DFT results

| Compound | Symmetry | System | Method | Remark | Result |
|---|---|---|---|---|---|
| L21 InPd2Zr | - | - | DFT (r2SCAN) | without LO-TO splitting | highest zone-center phonon frequency 167 cm⁻¹ |
| Heusler AlCo2Ti | - | under uniaxial strain of +2% in the [110] direction | SevenNet-l3i5 (machine-learned potential) | - | energy relative to the unstrained cell 2.033 meV/atom; uniaxial stress, positive in tension 2.691 GPa |
| La4Zn4As3P | Imm2 | - | PET-OMat-S (machine-learned potential) | - | shear modulus (Hill average) 41.28 GPa; Young's modulus (Hill average) 103.4 GPa; highest zone-centre vibration of the computed cell 289.9 cm⁻¹; energy of mixing from LaZnAs and LaZnP in the P63/mmc structure 4.640 meV/atom; Poisson's ratio (Hill average) 0.253; longitudinal speed of sound in a polycrystal 4.343 km/s |
| rhombohedral Cu5W | #155 | at the lattice parameters of WPt5 | TASK | - | spin polarisation near the Fermi level 16.32 %; largest spin moment on one atom 2.158 μB |
| orthorhombic Mg3Ba2O5 | #71 | - | DFT (r2SCAN) | - | density 4.976 g/cm³; mean distance to the nearest neighbour 2.184 Å; lattice constant a 3.667 Å; lattice constant b 4.156 Å; lattice constant c 18.72 Å; mean distance from Ba to its 8 nearest neighbours 2.820 Å |
| monoclinic SbS2 | #12 | -1% (001) biaxial strain | r²SCAN+rVV10+SOC | - | volume 23.0 Å³ per atom |
| TiAuAg2 | I4/mmm | - | DFT (LDA) | - | density of states within about 0.2 eV of the Fermi level 0.906 states/eV per atom; mean Fermi velocity 2.570 10⁵ m/s; largest spin moment on one atom 0.066 μB |
| orthorhombic PdSr2O4 | #65 | - | DFT (PBEsol) | without LO-TO splitting | highest zone-center phonon frequency 499 cm⁻¹ |
| Lu | P63/mmc | +2% biaxial strain in the (11-20) plane | PET-OMat-S (machine-learned potential) | - | energy relative to the unstrained cell 5.931 meV/atom; mean in-plane stress, positive in tension 1.612 GPa |
| rhombohedral ordered Mg0.25Cd0.25Zn0.5Te | #160 | - | PET-MAD-S 1.6 (machine-learned potential) | - | lowest optical phonon at the zone centre (negative if imaginary) 26.45 cm⁻¹; mean lattice thermal conductivity at 300 K 6.359 W/(m K); lattice thermal conductivity across the c axis at 300 K 7.522 W/(m K); lattice thermal conductivity along the c axis at 300 K 4.033 W/(m K); mean lattice thermal conductivity at 300 K with a single isotope of each element 6.562 W/(m K) |
| tetragonal SnMoY | #129 | - | SevenNet-l3i5 (machine-learned potential) | doubtful: it relaxed to a cell whose proportions differ from the given one's by over 8% | volume 23.3 Å³ per atom |
| trigonal Al5InAsSb5 | #156 | - | HISS | - | volume 28.8 Å³ per atom |
| tetragonal BiAgF4 | #141 | +0.8% (001) biaxial strain | PET-MAD-S 1.6 (machine-learned potential) | - | lowest optical phonon at the zone centre (negative if imaginary) 63.28 cm⁻¹ |
| orthorhombic Bi2TeO6 | #68 | - | rMS-RPBEl | - | formation energy -0.89 eV per atom |
| orthorhombic Mo5Ta3 | #69 | - | WC | - | volume 16.2 Å³ per atom |
| ZrAlC2 | P4/mmm | - | SevenNet-0 (machine-learned potential) | - | bulk modulus 189 GPa |